Simulation summary

formula & space group & case & functional & remark & result \\
\hline
TiRhCoIn & I-4m2 & - & vdW-DF-cx & - & density of states within about 0.4 eV of the Fermi level 0.678 states/eV per atom; largest spin moment on one atom 0.931 μB \\
Al$_{6}$Se$_{3}$S$_{2}$ & R-3m & - & r²SCAN & - & density of states within about 0.4 eV of the Fermi level 0.242 states/eV per atom \\
NiPd & Cmcm & alternating spin-up and spin-down (100) planes & r²SCAN & - & density of states within about 0.4 eV of the Fermi level 1.471 states/eV per atom; largest spin moment on one atom 0.861 μB; energy relative to the ferromagnetic start 41.24 meV per Ni atom \\
Al$_{6}$NiCu$_{3}$Co$_{2}$ & Pm & ε_[001] = +3%, uniaxial & WC & - & density of states within about 0.4 eV of the Fermi level 0.381 states/eV per atom \\
Pt$_{7}$Ge$_{4}$ & Imm2 & - & BEEF-vdW & - & density of states within about 0.4 eV of the Fermi level 0.346 states/eV per atom \\
GdCo$_2$Ge$_2$ & No. 139 & +4.5% [001]/[100] shear strain & WC & - & density of states within about 0.4 eV of the Fermi level 0.730 states/eV per atom; largest spin moment on one atom 6.954 μB \\
Pd$_{5}$Fe$_{3}$ & Cmmm & NSP calculation & r²SCAN & - & density of states within about 0.4 eV of the Fermi level 2.066 states/eV per atom; energy relative to the ferromagnetic start 1865 meV per Fe atom \\
Ta$_{3}$WS$_{7}$Te & Pm & - & LDA & - & density of states within about 0.4 eV of the Fermi level 0.561 states/eV per atom \\
CsVSe2 & C2/c & spins ferromagnetic & r²SCAN & - & density of states within about 0.4 eV of the Fermi level 0.615 states/eV per atom; spin polarisation near the Fermi level 20.58 %; largest spin moment on one atom 1.153 μB \\
SnAuSb & P2$_{1}$3 & under biaxial strain of +3% in the (001) plane, other dimensions fixed & MS1 & - & density of states within about 0.4 eV of the Fermi level 0.453 states/eV per atom \\
Mo$_{2}$TaZrS$_{8}$ & Pmm2 & (010)-plane biaxial strain: +1% & GFN1-xTB (tight binding) & doubtful: it relaxed to a cell whose proportions differ from the given one's by over 8% & density of states within about 0.4 eV of the Fermi level 0.609 states/eV per atom; energy relative to the unstrained cell 2.003 meV/atom; mean in-plane stress, positive in tension 1.670 GPa \\
AuAgCa$_{2}$As$_{2}$ & P-6m2 & - & MS1 & - & density of states within about 0.4 eV of the Fermi level 0.089 states/eV per atom \\
VNa$_{2}$S$_{2}$F & C2/m & [010], [100] shear strain component = +3.38% & optPBE-vdW & - & density of states within about 0.4 eV of the Fermi level 0.431 states/eV per atom; largest spin moment on one atom 1.518 μB \\
Al$_{3}$Sc$_{6}$Cd$_{2}$Mg & C2/m & - & PBEsol & - & density of states within about 0.4 eV of the Fermi level 0.714 states/eV per atom; shear modulus (Hill average) 40.28 GPa; Young's modulus (Hill average) 102.5 GPa; Poisson's ratio (Hill average) 0.273; longitudinal speed of sound in a polycrystal 5.595 km/s; transverse speed of sound in a polycrystal 3.127 km/s \\
NbMo3SSe7 & P3m1 & +1.6% biaxial strain in the (0001) plane, other dimensions held & r²SCAN+rVV10 & - & density of states within about 0.4 eV of the Fermi level 0.219 states/eV per atom; energy relative to the unstrained cell 7.355 meV/atom; mean in-plane stress, positive in tension 3.460 GPa \\
Al$_{5}$Ni$_{3}$PtCo & I4/mmm & - & PBEsol & - & density of states within about 0.4 eV of the Fermi level 0.521 states/eV per atom; spin polarisation near the Fermi level -1.82 %; largest spin moment on one atom 0.108 μB; energy relative to the P4mm order with 18% unlike pairs 5.953 meV/atom \\
MoTe2 & P21/m & - & r²SCAN+D3(BJ) & - & density of states within about 0.4 eV of the Fermi level 0.302 states/eV per atom \\
ZrNb$_{2}$TaS$_{8}$ & P-6m2 & - & LDA & - & density of states within about 0.4 eV of the Fermi level 0.592 states/eV per atom \\
NTe & Cmcm & started as P21/c & r²SCAN & - & density of states within about 0.4 eV of the Fermi level 0.206 states/eV per atom \\
GaAl$_{3}$Au$_{2}$Rh$_{4}$Mn$_{2}$Ti$_{4}$ & Fmm2 & under uniaxial strain of +3% in the [010] direction, other dimensions fixed & HSE06 & - & density of states within about 0.4 eV of the Fermi level 0.265 states/eV per atom \\
LiMnSbO & Pmma & - & r²SCAN & - & density of states within about 0.4 eV of the Fermi level 0.196 states/eV per atom; largest spin moment on one atom 3.298 μB \\
Ge$_{7}$Si$_{2}$C$_{3}$ & P3m1 & - & LAK & - & density of states within about 0.4 eV of the Fermi level 0.117 states/eV per atom \\
Pt2Ni2AgRu3 & I4mm & - & r²SCAN & - & density of states within about 0.4 eV of the Fermi level 1.490 states/eV per atom \\
Cu$_{3}$GeTe$_{2}$ & P6$_{3}$/mmc & - & vdW-DF3-opt2 & - & density of states within about 0.4 eV of the Fermi level 0.331 states/eV per atom \\
HgZn$_{2}$Co$_{3}$Zr$_{3}$ & Amm2 & Amm2 ordering, 33% unlike pairs & HSE06 & - & density of states within about 0.4 eV of the Fermi level 0.433 states/eV per atom; spin polarisation near the Fermi level 17.14 %; largest spin moment on one atom 1.833 μB \\
In$_{3}$Au$_{2}$Ni$_{6}$Pd & P3m1 & - & TASK & - & density of states within about 0.4 eV of the Fermi level 0.741 states/eV per atom \\
NiV$_{5}$ & P6$_{3}$/mmc & [1-100], [0001] shear strain component = +5.4% & AM05 & - & density of states within about 0.4 eV of the Fermi level 1.196 states/eV per atom \\
WHfO$_{4}$ & I4$_{1}$md & - & optB88-vdW & - & density of states within about 0.4 eV of the Fermi level 0.391 states/eV per atom \\
C12H16Cl2AuN4O2 & P-1 & at 8 GPa & r²SCAN+D4 & doubtful: the average over energy may be far from the value at the Fermi level itself, and can even change the other way & density of states within about 0.4 eV of the Fermi level 0.071 states/eV per atom \\
La2CuO4 & Cmce & +3% biaxial strain in the (001) plane & r²SCAN & - & density of states within about 0.4 eV of the Fermi level 0.138 states/eV per atom; energy relative to the unstrained cell 15.49 meV/atom; mean in-plane stress, positive in tension 6.038 GPa \\
ordered Sc$_{2}$In$_{0.5}$Al$_{0.25}$Ga$_{0.25}$ & Imm2 & - & r²SCAN & - & density of states within about 0.4 eV of the Fermi level 1.068 states/eV per atom \\
U2RuGa8 & P4/mmm & +0.8% uniaxial strain along [001] & HSE06 & not the ground state & density of states within about 0.4 eV of the Fermi level 0.316 states/eV per atom; spin polarisation near the Fermi level -3.15 % \\